PBEsol ΔSCF on r²SCAN+rVV10 geometries gives a surface Ru atom (bonded to H, 6 Al and 4 Ru, and to C of the adsorbate; 0.2 Å above the adsorbate-free surface's top heavy atom; one of 2 alike) beside reacted CoCp2 (split into C10H8Co (on Ru) and 2 × H (on Ru)) on bare RuAl (110) substrate (coverage 1.00 per nm²) (remark: its lab check passed, but had no case like this; its calibration, in a metal, may not carry over; other products may be lower) a core-level Ru 3d5/2 binding energy (from the Fermi level, calibrated to one measured line) of 279.09 eV.
PBEsol ΔSCF on r²SCAN+rVV10 geometries predicts that a surface Ru atom (bonded to O and 9 Ru, and to 2 C and W of the adsorbate; 0.9 Å below the adsorbate-free surface's top heavy atom; one of 3 alike) beside intact adsorbed W(CO)6 on Ru(0001) surface with a 1/4 ML p(2×2) oxygen adlayer in hcp hollow sites (coverage 0.99 per nm²) (remark: its lab check passed, but had no case like this; at best metastable, as a reacted form is lower) has a core-level Ru 3d5/2 binding energy (from the Fermi level, calibrated to one measured line) of 280.17 eV and a core-level Ru 3d5/2 binding-energy shift (relative to the substrate's own line) of 0.18 eV.